r2SCAN gives BaCaMgN4W in P2_1/c, monoclinic a r2SCAN phonon thermal conductivity κph in the direction of best heat conduction at 300 K of 4.97 W m-1 K-1.
r2SCAN gives Ba6F34Mg11 in P-1, triclinic (temperature: 300) a r2SCAN phonon thermal conductivity κph in the direction of best heat conduction at 300 K of 1.94 W m-1 K-1, an average lattice thermal conductivity κL at 300 K without isotope scattering (Boltzmann transport equation, r2SCAN) of 1.77 W m-1 K-1, a fractional four-phonon contribution to the inverse lifetime of heat-carrying phonons at 300 K from Boltzmann transport theory at the r2SCAN level of 9.1 %, a phonon mean-free-path at a normalised accumulated thermal conductivity of 0.5 at 300 K (Peierls–Boltzmann equation, r²SCAN) of 25.3 nm, a BTE-calculated LTC along the a axis at 300 K using r2SCAN of 1.81 W m-1 K-1 and a κph(300 K) parallel to b from the Peierls–Boltzmann equation at the r²SCAN level of 1.82 W m-1 K-1.
r2SCAN predicts that LaNO5Ta2 in P2_1, monoclinic has a r2SCAN phonon thermal conductivity κph in the direction of best heat conduction at 300 K of 7.58 W m-1 K-1.
r2SCAN predicts that Ba2Hf2Ge3O12 in P212121 (temperature: 300) has a r2SCAN phonon thermal conductivity κph in the direction of best heat conduction at 300 K of 0.98 W m-1 K-1, an average lattice thermal conductivity κL at 300 K without isotope scattering (Boltzmann transport equation, r2SCAN) of 0.98 W m-1 K-1, a fractional four-phonon contribution to the inverse lifetime of heat-carrying phonons at 300 K from Boltzmann transport theory at the r2SCAN level of 11.8 %, a phonon mean-free-path at a normalised accumulated thermal conductivity of 0.5 at 300 K (Peierls–Boltzmann equation, r²SCAN) of 15.7 nm, a BTE-calculated LTC along the a axis at 300 K using r2SCAN of 0.96 W m-1 K-1 and a κph(300 K) parallel to b from the Peierls–Boltzmann equation at the r²SCAN level of 0.98 W m-1 K-1.
r2SCAN gives Al2MgN4Si in I-42m, tetragonal a r2SCAN phonon thermal conductivity κph in the direction of best heat conduction at 300 K of 125.55 W m-1 K-1.
r2SCAN predicts that LaO4SiTl in P2_12_12_1, orthorhombic (temperature: 300) has a r2SCAN phonon thermal conductivity κph in the direction of best heat conduction at 300 K of 1.59 W m-1 K-1, an average lattice thermal conductivity κL at 300 K without isotope scattering (Boltzmann transport equation, r2SCAN) of 1.58 W m-1 K-1, a fractional four-phonon contribution to the inverse lifetime of heat-carrying phonons at 300 K from Boltzmann transport theory at the r2SCAN level of 7.3 %, a phonon mean-free-path at a normalised accumulated thermal conductivity of 0.5 at 300 K (Peierls–Boltzmann equation, r²SCAN) of 18.5 nm, a BTE-calculated LTC along the a axis at 300 K using r2SCAN of 1.52 W m-1 K-1 and a κph(300 K) parallel to b from the Peierls–Boltzmann equation at the r²SCAN level of 1.59 W m-1 K-1.
r2SCAN gives Ca2Al2O5 in Ima2 a r2SCAN phonon thermal conductivity κph in the direction of best heat conduction at 300 K of 6.24 W m-1 K-1.